Simulation summary

HSE06 hybrid DFT predicts that HfSiO₄ (I4₁/amd, #141) (remark: with a line 91% as strong at 339 cm⁻¹) has a strongest Raman line above 50 cm⁻¹ in HSE06 of 1030 cm⁻¹. HSE06 hybrid DFT predicts that delafossite CuCoO₂ (R3̄m, #166) (remark: with a line 95% as strong at 735 cm⁻¹) has a strongest Raman line above 50 cm⁻¹ in HSE06 of 528 cm⁻¹. HSE06 hybrid DFT gives Be₂GeSiN₄ (Pmn2₁, #31) (remark: with a line 96% as strong at 717 cm⁻¹) a strongest Raman line above 50 cm⁻¹ in HSE06 of 784 cm⁻¹. HSE06+D3 predicts that TaOBr₃ (P4₂/mnm, #136) (remark: relaxed again to a volume 9% smaller than its try's, with a line 94% as strong at 90 cm⁻¹) has a strongest Raman line above 50 cm⁻¹ in HSE06 of 69 cm⁻¹. HSE06+D3 gives AsOCl (P2₁2₁2₁, #19) (remark: with a line 86% as strong at 80 cm⁻¹) a strongest Raman line above 50 cm⁻¹ in HSE06 of 351 cm⁻¹.